DFT results

At the r2SCAN meta-GGA level, PuCu2Na2S4 (C2/m, No. 12) shows a mean atoms-in-molecules (AIM) basin volume for Na of 9.9 Å3, a mean atoms-in-molecules (AIM) basin volume for Cu of 12.8 Å3, a mean atoms-in-molecules (AIM) basin volume for Pu of 18.2 Å3 and a mean atoms-in-molecules (AIM) basin volume for S of 28.8 Å3.
According to r2SCAN meta-GGA, Zn16Ni7Ti6 (Fm-3m, No. 225) has a mean atoms-in-molecules (AIM) basin volume for Ti of 12.6 Å3, a mean atoms-in-molecules (AIM) basin volume for Ni of 13.9 Å3 and a mean atoms-in-molecules (AIM) basin volume for Zn of 13.8 Å3.
At the r2SCAN meta-GGA level, Ga3CuLa (I-4m2, No. 119) shows a mean atoms-in-molecules (AIM) basin volume for La of 22.5 Å3, a mean atoms-in-molecules (AIM) basin volume for Cu of 16.6 Å3 and a mean atoms-in-molecules (AIM) basin volume for Ga of 18.7 Å3.
According to r2SCAN meta-GGA, Ga2PdBa3 (C2/c, No. 15) has a mean atoms-in-molecules (AIM) basin volume for Ba of 33.1 Å3, a mean atoms-in-molecules (AIM) basin volume for Pd of 34.3 Å3 and a mean atoms-in-molecules (AIM) basin volume for Ga of 34.3 Å3.
According to r2SCAN meta-GGA, Sc2TiIr5B2 (P4/mbm) has a mean atoms-in-molecules (AIM) basin volume for Sc of 9.4 Å3, a mean atoms-in-molecules (AIM) basin volume for Ti of 8.7 Å3, a mean atoms-in-molecules (AIM) basin volume for Ir of 19.0 Å3 and a mean atoms-in-molecules (AIM) basin volume for B of 6.8 Å3.
According to r2SCAN meta-GGA, ZnAgTi (P4/nmm, No. 129) has a mean atoms-in-molecules (AIM) basin volume for Ti of 14.9 Å3, a mean atoms-in-molecules (AIM) basin volume for Ag of 17.2 Å3 and a mean atoms-in-molecules (AIM) basin volume for Zn of 16.3 Å3.
According to r2SCAN meta-GGA, CoMoVTi (P4mm, No. 99) has a mean atoms-in-molecules (AIM) basin volume for Ti of 10.0 Å3, a mean atoms-in-molecules (AIM) basin volume for V of 10.8 Å3, a mean atoms-in-molecules (AIM) basin volume for Mo of 18.5 Å3 and a mean atoms-in-molecules (AIM) basin volume for Co of 16.3 Å3.
According to r2SCAN+rVV10, C19H18ClNO (P-1, No. 2) has a mean atoms-in-molecules (AIM) basin volume for C of 10.5 Å3, a mean atoms-in-molecules (AIM) basin volume for H of 5.7 Å3, a mean atoms-in-molecules (AIM) basin volume for O of 16.0 Å3, a mean atoms-in-molecules (AIM) basin volume for N of 13.2 Å3 and a mean atoms-in-molecules (AIM) basin volume for Cl of 32.7 Å3.
At the r2SCAN meta-GGA level, Hf2CS MAX phase (P63/mmc) shows a mean atoms-in-molecules (AIM) basin volume for Hf of 12.3 Å3, a mean atoms-in-molecules (AIM) basin volume for C of 14.3 Å3 and a mean atoms-in-molecules (AIM) basin volume for S of 20.6 Å3.
According to r2SCAN meta-GGA, Ca5Ag2Ge (I4/mcm) has a mean atoms-in-molecules (AIM) basin volume for Ca of 17.3 Å3, a mean atoms-in-molecules (AIM) basin volume for Ag of 42.7 Å3 and a mean atoms-in-molecules (AIM) basin volume for Ge of 56.7 Å3.
At the r2SCAN meta-GGA level, Fe4LaB4 (P42/n, No. 86) shows a mean atoms-in-molecules (AIM) basin volume for La of 18.9 Å3, a mean atoms-in-molecules (AIM) basin volume for Fe of 10.5 Å3 and a mean atoms-in-molecules (AIM) basin volume for B of 9.7 Å3.
At the r2SCAN meta-GGA level, Hf8Mg (I4/mmm, No. 139) shows a mean atoms-in-molecules (AIM) basin volume for Mg of 6.7 Å3 and a mean atoms-in-molecules (AIM) basin volume for Hf of 24.2 Å3.